Q: What does HSE06 hybrid DFT give for the (010) face of WCo₅Pt₆ (space group Cmmm, no. 65) (17.0-Å-thick slab)?
A: The work function Φ is 4.59 eV.

Q: What does r2SCAN meta-GGA give for a thin (101)-oriented layer of Mg₅PdAg₄ (~13 Å thick ({510} of the parent cubic lattice))?
A: The work function Φ is 3.70 eV.

Task: estimate the DFT (PBEsol) result for the (112̄0) face of CoAg₃Al₃ (space group R3m, no. 160) (7.1-Å-thick slab).
Answer: work function Φ 4.33 eV

Task: estimate the OFR2 result for a thin (101)-oriented layer of CaCu₄Zn₄ (ca. 11 Å thick, in the ordered crystal's own setting).
Answer: work function Φ 4.15 eV

Q: What does optB88-vdW give for the (100) face of TaNi₅ (space group C2/m, no. 12) (15.2-Å-thick slab)?
A: The work function Φ is 4.47 eV.

Q: What does HSE06 hybrid DFT give for the (112̄0) face of YGa₃Al₂ (space group P3̄m1, no. 164) (6.8-Å-thick slab)?
A: The work function Φ is 3.84 eV.

Task: estimate the DFT (PBEsol) result for the (001) face of Ti₅VIr₆ (space group Immm, no. 71) (18.2-Å-thick slab).
Answer: work function Φ 4.61 eV

Task: estimate the DFT (PBEsol) result for the (112̄0) face of ordered YCuGe₀.₅Sn₀.₅ (space group P3m1, no. 156) (8.7-Å-thick slab).
Answer: work function Φ 3.79 eV

Task: estimate the DFT (PBEsol) result for the (001) face of Au₅Cu₄Ga₂ (space group C2/m, no. 12) (9.6-Å-thick slab).
Answer: work function Φ 4.72 eV

Q: What does SOGGA give for the (101̄0) face of ordered PbSnS₁.₅Se₀.₅ (space group R3̄m, no. 166) (6.0-Å-thick slab)?
A: The work function Φ is 4.29 eV.

Q: What does DFT-LDA give for the (100) face of Ta₂NbGa₂ (space group P4/mbm, no. 127) (3.4-Å-thick slab)?
A: The work function Φ is 4.64 eV.

Task: estimate the HSE06 hybrid DFT result for the (100) face of TaNi₇As₂ (space group I4/mmm, no. 139) (7.3-Å-thick slab).
Answer: work function Φ 4.50 eV

Q: What does DFT (PBEsol) give for the (010) face of MnFe₂Co₃ (space group Cmmm, no. 65) (4.0-Å-thick slab)?
A: The work function Φ is 4.98 eV.

Task: estimate the r2SCAN meta-GGA result for the (101) face of delta′-Ti₂N (space group I4₁/amd, no. 141) (11.2-Å-thick slab).
Answer: work function Φ 2.81 eV

Task: estimate the DFT (PBEsol) result for a (100) film of Pd7Ni5 (about 11 Å thick).
Answer: work function Φ 5.10 eV

Q: What does vdW-DF2 give for the (110) face of Ta₄Ir (space group I4/m, no. 87) (10.1-Å-thick slab)?
A: The work function Φ is 3.51 eV.